Computed values

- pristine MgO(100), surface Mg atom (bonded to 5 O, and to Si of the adsorbate; 0.1 Å above the adsorbate-free surface's top heavy atom) beside the adsorbed product of the step Si2Cl6 → SiCl3* + SiCl3* (SiCl3 = trichlorosilyl), coverage 0.71 per nm²: r2SCAN on r2SCAN+rVV10 geometries (remark: the product may have lower forms) ground-state Bader charge of Mg 1.67 e, Bader charge of Mg with the core hole (hole charge included) 2.17 e
- a regular Ge-Ge bond near the interface of nitrided GeO2 on Ge(001), 1.1 Å into the Ge from interface 2, total charge 0, reaction: among the atoms of Ge-Ge + NH3, a step that breaks Ge-N, Ge-Ge and N-H and forms Ge-H, Ge-H, Ge-O and Ge-N: r2SCAN+rVV10 (remark: one path at one site in one model; an end point may not be fully relaxed; not checked against measurements) ΔEFS vs. neutral site + NH3(g) 0.99 eV
- amorphous mixed oxide of indium, gallium and zinc in the atomic proportions 2:1:3, O atom (neighbours Ga at 1.92 Å (which has 5 O), Zn at 1.98 Å (5 O), Zn at 1.98 Å (4 O), Ga at 2.14 Å (4 O); 2.7 Å from the defect) at an O vacancy (charge 0; the missing O was bonded to 1 In, 1 Ga and 2 Zn; nearest metals Ga at 1.7 Å, In at 1.9 Å, Zn at 2.0 Å, Zn at 2.6 Å and Ga at 2.8 Å), 1 eV broadening, energy scale calibrated to ZnO's measured peak: r2SCAN with a full core hole (remark: such values missed their lab check; a learned potential made the glass; it may ionize in a larger cell) oxygen K-edge XAS onset (0.25 Mb cross-section threshold) 531.93 eV, intensity-weighted mean energy of the O K-edge absorption (528–548 eV) 539.09 eV, E_peak (O K-edge XAS, peak 1 of 3) 533.3 eV, O K-edge photoabsorption peak location (no. 2 of 3) 540.2 eV, energy of the 3rd of 3 peaks in the O K-edge XAS spectrum 542.5 eV
- rutile (TiO2), Os(Ti), charge 0, spin 1, about D2h symmetry, nucleus: Os with 6 O at 1.95 to 2.01 Å, part of the defect and with the most spin: HSE (remark: transition-metal guests' couplings missed their lab check; the orbital term is left out, and may be large; the isotropic part lacks core polarization; in a test radical the isotropic part was over 25% off the all-electron value) dipolar hyperfine coupling constant T of ¹⁸⁹Os (A∥ = A_iso + 2T) 40.5 MHz
- bare θ-TaN(0001), ending in Ta, surface Ta atom (bonded to 3 N, and to C of the adsorbate; level with the adsorbate-free surface's top heavy atom) beside reacted HCOOH (split into CH2O (on Ta) and O (on Ta)), coverage 1.12 per nm²: r2SCAN ΔSCF on r2SCAN+rVV10 geometries (remark: its lab check passed, but had no case like this; the surface is metastable, as it has a lower form; other products may be lower) Ta 4f7/2 binding energy shift relative to the substrate peak -1.06 eV, initial-state term of ΔEB(Ta 4f7/2) relative to the substrate line -0.67 eV, relaxation contribution to the Ta 4f7/2 chemical shift with respect to the substrate peak -0.39 eV
- polar orthorhombic (Pca21) HfO2 with Mg on 6.25% of the cation sites and compensating vacancies on 3.12% of the O sites, (111) film at -2% biaxial strain, one quasi-random Hf30Mg2O62 cell: r²SCAN (remark: not checked against measurements) mean static dielectric constant at fixed strain 20.6, static dielectric constant normal to the film at fixed strain 22.6, ε∞ (mean) 4.57, κ along the long axis a (static, fixed strain) 17.9, ε22(0), electronic plus ionic, at fixed strain 21.0, ε33^S (static, polar axis c) 22.8
- RuTi in Pm-3m, dissolved K, rich limits set by the pure elements or spontaneous vacancies, ignoring other compounds: PBEsol on r2SCAN geometries (remark: the same calculation in r2SCAN missed its lab check) equilibrium activation energy Q for diffusion via Ru vacancies in the Ru-rich limit, measured from its lowest-energy site 8.45 eV, equilibrium activation energy Q for diffusion via Ru vacancies in the Ti-rich limit, measured from its lowest-energy site 4.70 eV
- hexagonal La2O3(0001) hydroxylated to 10.0 OH groups/nm², surface O atom (bonded to 3 La, and to Hf of the adsorbate; 0.3 Å below the adsorbate-free surface's top heavy atom) beside the adsorbed product of the step O-Hf(NEtMe)3* + H2O → O-Hf(NEtMe)2(OH)* + HNEtMe (earlier: Hf(NEtMe)4 binds at O-H and loses NEtMe as HNEtMe), coverage 0.83 per nm²: r2SCAN ΔSCF on r2SCAN+rVV10 geometries (remark: its lab check passed, but had no case like this; one of several forms of this termination; the surface is metastable, as it has a lower form; the substrate's O line converged slowly; the product may have lower forms) initial-state term of ΔEB(O 1s) relative to the substrate line 0.07 eV
- W thermal ALD on W(110) with WCl6 as the precursor and N2H4 as the co-reactant, doses: 10 Pa for 2 s then 100 Pa for 10 s, with 5 s purges: a mean-field microkinetic model on r2SCAN+rVV10//rev-vdW-DF2 (worse than guessing on published processes) (remark: this model missed its lab check; saturation is unsure, as dense layers rebuild the surface; no growth of W; that may be false, as this functional puts deposition too far uphill) net W atom uptake per ALD cycle at 400 °C 0.00 atoms/nm²
- isolated Fe adatom on Ir(111) at an A step (square microfacet): transition-state theory on RPBE with r2SCAN+rVV10's prefactor (remark: the same calculation in r2SCAN+rVV10 missed its lab check on barriers) intralayer hop rate per path on the terrace, 25 °C 2.8e+08 s⁻¹, intralayer hop rate per path on the terrace, 100 °C 1.8e+09 s⁻¹, intralayer hop rate per path on the terrace, 250 °C 1.5e+10 s⁻¹, intralayer hop rate per path on the terrace, 400 °C 5e+10 s⁻¹
- oxidative addition reaction Pt(CH3)2(CO)2 + SiH2Cl2 → PtH(SiHCl2)(CH3)2(CO)2 in the gas phase: r2SCAN-D4//ωB97X-D3(BJ) (remark: the same calculation in ωB97M-V missed its lab check on transition metals' reaction enthalpies) reaction enthalpy ΔHr (298 K) 11.5 kJ mol⁻¹
- Ga2O3 with an amorphous structure, H atom (neighbours Ga at 1.51 Å (which has 3 O); nearest O at 2.29 and 2.63 Å) at an O vacancy holding one H (charge +1; as H on metal; the missing O was bonded to 3 Ga; nearest metals Ga at 1.6 Å, Ga at 2.8 Å, Ga at 3.0 Å, Ga at 3.1 Å and Ga at 3.3 Å): HSE06 on r2SCAN geometries (remark: such values missed their lab check, which had only other elements; a learned potential made the glass) ²H quadrupolar coupling constant (C_Q) 0.092 MHz, quadrupolar asymmetry 0.07
- bare Ta(110) substrate, ordered monolayer of the carboxylic acid C13H23F3O2 (R-COOH → RCOO* + ½ H2, R = 12,12,12-trifluorododecyl): r2SCAN+rVV10 on rev-vdW-DF2 geometries (remark: not checked against measurements; a small difference, which magnifies errors; at one density or more, a carboxylate has bent over, and binds through its carbon too) energy change per molecule added on taking the packing density from 3.26 to 3.72 per nm² (negative if energy is released) -3.3 eV, energy change per molecule added on taking the packing density from 3.72 to 4.35 per nm² (negative if energy is released) -3.7 eV
- oxygen vacancy in 1:1:4 amorphous In-Ga-Zn oxide (In:Ga:Zn cation ratio), mean over sites: DD-PBE0 + transition-state theory with r2SCAN prefactors (remark: a learned potential made the glass; not checked against measurements; in r2SCAN it would probably ionise first at most sites; a larger cell would probably lower r2SCAN's barrier at most sites) log10 vacancy hopping rate [s⁻¹], lowest-Ea jump, charge 0, 400 °C -0.8
- bare Rh(111), In atom (bonded to 3 Cl, and to 3 Rh of the surface) of intact adsorbed InCl3, coverage 1.01 per nm²: RPBE ΔSCF on r2SCAN+rVV10 geometries (remark: not checked against measurements; at best metastable, as a reacted form is lower) work-function-corrected In 3d5/2 binding energy shift vs. In with 3 bonded Cl neighbours in InCl3 vapour (Φ of the adsorbate-free surface added) -4.19 eV
- an N vacancy with added H near the interface of Si3N4 on the polar faces of GaN, 1.2 Å into the amorphous Si3N4 from interface 1, the Ga face, (0001), of GaN against Si3N4: r²SCAN (remark: one site in one model; a metastable level in HSE06; the passivant doesn't stay bonded at the defect; the same calculation in HSE06 missed its lab check) (+2/+1) charge transition level above the VBM of GaN 1.68 eV